First-principles data

When CdMg2Te4Zn [P-42m] is calculated with MGGAC, the directionally averaged hole effective mass (harmonic mean) is 0.418 mₑ.

When AlGaSe3TeZn [P1] is calculated with DFT-r2SCAN, the directionally averaged hole effective mass (harmonic mean) is 0.370 mₑ, the highest Γ-point phonon frequency of the simulation cell is 355.5 cm-1 and the ZnAl2Se3Te–ZnGa2Se3Te mixing energy (P1 endmembers as reference) is 1.153 meV atom⁻¹.

When Al4GeO8 [C2/m] is calculated with DFT-PBEsol, the directionally averaged hole effective mass (harmonic mean) is 4.160 mₑ, the Voigt–Reuss–Hill shear modulus is 99.27 GPa, the VRH Young's modulus is 251.6 GPa, the Voigt-Reuss-Hill Poisson ratio ν_VRH is 0.267 and the longitudinal wave velocity of the polycrystalline aggregate is 8.886 km/s.

When MgBe3Se4 [P63mc] is calculated with DFT-r2SCAN, the directionally averaged hole effective mass (harmonic mean) is 0.537 mₑ, the highest Γ-point phonon frequency of the simulation cell is 527.2 cm-1 and the MgSe–BeSe mixing energy (P63mc endmembers as reference) is 52.95 meV atom⁻¹.

When Ga3In3P8Y2 [P3m1] is calculated with DFT-PBEsol, the directionally averaged hole effective mass (harmonic mean) is 0.278 mₑ.

When CdS3Sn [R-3] is calculated with HLE17, the directionally averaged hole effective mass (harmonic mean) is 0.993 mₑ.

When BaSr5S2Se4 [C2/m] is calculated with HISS, the directionally averaged hole effective mass (harmonic mean) is 0.537 mₑ, the Voigt–Reuss–Hill shear modulus is 30.27 GPa, the VRH Young's modulus is 74.71 GPa, the highest Γ-point phonon frequency of the simulation cell is 205.6 cm-1, the Ba3SSe2–Sr3SSe2 mixing energy (Immm endmembers as reference) is 9.413 meV atom⁻¹ and the Voigt-Reuss-Hill Poisson ratio ν_VRH is 0.234.

We ran DFT-PBEsol on Li5PS [P4/mmm] and found that its directionally averaged hole effective mass (harmonic mean) is 0.432 mₑ, its Voigt–Reuss–Hill shear modulus is 38.77 GPa, its VRH Young's modulus is 89.84 GPa, its single-crystal elastic constant C11 is 108.9 GPa and its single-crystal elastic constant C12 is -1.12 GPa.

We ran DFT-r2SCAN on MgO4SnZn [Imma] (remark: doubtful) and found that its directionally averaged hole effective mass (harmonic mean) is 1.679 mₑ.

We ran DFT-PBEsol on Br2I2ORbTa [C2] (remark: doubtful) and found that its directionally averaged hole effective mass (harmonic mean) is 0.746 mₑ.

We ran DFT-r2SCAN on Ag3As2FrRb2 [R-3m] (remark: doubtful) and found that its directionally averaged hole effective mass (harmonic mean) is 0.811 mₑ.

We ran mTASK on AlScIn2N4 [Cm] (remark: doubtful) and found that its directionally averaged hole effective mass (harmonic mean) is 0.688 mₑ.